H2SO4-aided water scission of the Si-O bond in Si(OH)3-OH, in the aqueous phase, reactants plus 3 explicit H2O, preformed etchant complex conc. 1 M, associative mechanism by ωB97M-V/C-PCM//B3LYP-D4 (remark: this method missed its lab check) -> Gibbs free energy of the reactant complex relative to the separated reactants at 25 °C 11.6 kJ/mol, G_rel of the 1st intermediate (adduct, T = 25 °C, referenced to separated reactants) 46.7 kJ/mol, G(INT2, adduct) − G(separated reactants) at 25 °C 53.0 kJ/mol, Gibbs free energy change from the isolated reactants to transition state 3 (silicon–oxygen bond scission) at 25 °C 56.2 kJ/mol, ΔGPC relative to isolated reactants (T = 25 °C) 12.6 kJ/mol